Simulation summary

N on O's site in amorphous In2O3, at an O site originally bonded to In at 2.02 Å, In at 2.10 Å, In at 2.16 Å | HSE06 (relaxed in HSE06) (remark: a learned potential made the glass; not checked against measurements, and a related check on crystals missed; one site in one model) | effective correlation energy U: 0.57 eV
amorphous SiO2 with 4.1 OH per nm², C atom (bonded to 3 H and Al; C-Al 2.01 Å) of intact adsorbed AlMe3, coverage 0.69 per nm² | PBEsol ΔSCF on r²SCAN+rVV10 geometries (remark: not checked against measurements; one small patch, and a learned potential made the glass; the surface is metastable, as it has a lower form; at best metastable, as a reacted form is lower) | core-level C 1s binding-energy shift (relative to C bonded to 3 H and Al in gaseous AlMe3): -0.82 eV
layered hexagonal (held flat) AlN with Zn on 8.33% of the cation sites and Si on 8.33% of the cation sites, clamped to the wurtzite phase's (0001) plane at 0% biaxial strain, one quasi-random Al40Zn4Si4N48 cell | r²SCAN+rVV10 | mean Bader charge of Al: 2.53 e | mean Bader charge of Zn: 1.12 e | mean Bader charge of Si: 3.18 e | mean Bader charge of N: -2.46 e
phenol adsorbed on bare Ru(0001), molecular adsorption, coverage 0.99 nm⁻² | r²SCAN+rVV10 | shortest bond from adsorbate C to surface Ru: 2.15 Å | shortest bond from adsorbate O to surface Ru: 2.42 Å | largest change in C-C bond length on adsorption: 0.058 Å | largest change in O-H bond length on adsorption: 0.015 Å | largest change in C-O bond length on adsorption: 0.010 Å
the gas-phase dissociation SiH2ClI⁺ → SiH2Cl⁺ + I | ωB97M-V//ωB97X-D3(BJ) (remark: not checked against measurements) | dissociation energy at 0 K: 1.24 eV
interfacial H in the Ir(111)/Ti-TiN(111) coincidence interface (Ti-terminated TiN), one solute atom per 1.02 nm², with TiN strained 0.8% and 0.8% to fit a 16:13 surface-cell match at 13.9° rotation | GGA-PBEsol (remark: the same calculation in r2SCAN missed its lab check; an idealized interface, with no sites tried inside the TiN; the conductor would break within itself first) | Rice-Wang change in the work of separation per solute atom (negative if embrittling) (solute on the Ir fracture surface): -0.68 eV
β-Si3N4 [P63/m], vacancy of N next to interstitial H, charge -3, spin 1/2, on the N site with 3 Si at a mean 1.74 Å, about Cs symmetry, nucleus: Si with 1 H at 1.57 Å, 3 N at 1.96 to 2.06 Å and 2 Si at 2.38 Å, with the most spin | HSE06 (remark: the isotropic part lacks core polarization) | isotropic ²⁹Si hyperfine coupling a: -813 MHz | axial ²⁹Si hyperfine coupling b (A∥ = a + 2b): -8.28 MHz
α-molybdenum trioxide [Pnma], K interstitial (Kᵢ), atoms exchanged with reservoirs of the pure elements | HSE06 (remark: a lower state may be missing; not checked against measurements) | formation energy with Fermi level in mid gap: -0.88 eV | most stable charge with Fermi level in mid gap: 1 e | formation energy with Fermi level at valence band top (charge +1): -2.61 eV | formation energy with Fermi level at valence band top (charge 0): 0.60 eV
clean Si₀.₅Ge₀.₅(100) with the p(2×2) buckled-dimer reconstruction, recoil ejection of Ge from the surface, kick along the outward normal to the Ge atom, which has 2 Ge-Ge and 1 Ge-Si bonds to the surface and is outermost, 1.22 nm² cell at 0 K | r²SCAN+rVV10 on r²SCAN geometries (remark: not checked against measurements) | frozen-atom removal energy (to take neutral Ge far away with every atom frozen): 5.62 eV
Cu native-oxide surrogate, Cu₂O(100) with 5.6 bridging OH per square nanometer, reaction HfCl4 → HfCl3* + Cl* (with one of the surface's OH pulled off it and onto the Hf), 1.43 nm² supercell | r²SCAN+rVV10 (remark: not checked against measurements) | reaction energy (from the separated reactants to the adsorbed products): -2.00 eV
gaseous MoCp(OH)⁺, quartet, cation of: (cyclopentadienyl)(hydroxo)molybdenum | ωB97X-D3(BJ) | Hirshfeld charge on the Mo atom: 0.78 e | Hirshfeld charge on the cyclopentadienyl ligand: 0.32 e | Hirshfeld charge on the hydroxo ligand: -0.10 e | Hirshfeld spin population on the Mo atom: 2.76 | Hirshfeld spin population on the cyclopentadienyl ligand: 0.20 | Hirshfeld spin population on the hydroxo ligand: 0.04
an isolated pair of neutral Zr and Re atoms, lowest electronic state found, relative to the separate atoms | scalar-relativistic CCSD(T) (remark: not checked against measurements; lacks spin-orbit coupling, which matters here) | interaction energy (1.8 Å apart): -1.006 eV
clean (110)-oriented RuAl surface, O atom (bonded to C, and to Al and Ru of the surface) of intact adsorbed hexafluoroacetylacetone (enol), θ = 1.00 nm⁻² | r²SCAN ΔSCF on r²SCAN+rVV10 geometries (remark: not checked against measurements) | core-level O 1s binding-energy shift (relative to O bonded to C in gaseous Hhfac, after adding the adsorbate-free surface's work function): -2.64 eV | initial-state part of the O 1s shift (relative to O bonded to C in gaseous Hhfac, after adding the adsorbate-free surface's work function): 0.51 eV | final-state (screening) part of the O 1s shift (relative to O bonded to C in gaseous Hhfac, after adding the adsorbate-free surface's work function): -3.15 eV
single Cd atom on freestanding pristine monolayer MoTe₂ in the 1H phase | RPBE on r²SCAN+rVV10 geometries (remark: the same calculation in r2SCAN+rVV10 missed its lab check) | binding energy (at its deepest site, against the free atom, positive if bound): -0.14 eV | energy relative to the free atom (at the transition state for passing through): 3.15 eV
interstitial H near the interface of fully strained Si₀.₅Ge₀.₅ on Si(001), 0.0 Å into the Si from interface 1, bonded to 1 Ge + 1 Si at charge +1, bonded to 1 Si at charge -1 | HSE06 (remark: one site in one model; a metastable level; this method missed its lab check) | transition level above valence band of Si0.5Ge0.5 (+1/0): 0.46 eV | transition level below conduction band of Si0.5Ge0.5 (+1/0): 0.28 eV | transition level above valence band of Si (+1/0): 0.97 eV | transition level below conduction band of Si (+1/0): 0.16 eV
an extra Li atom in fluorosilicate glass (SiOF) with 7% F, charge +1, mean over cells' lowest sites | r²SCAN (remark: the glass is a bond-switching model) | Bader charge of Li: 0.93 e | net spin moment: 0 μB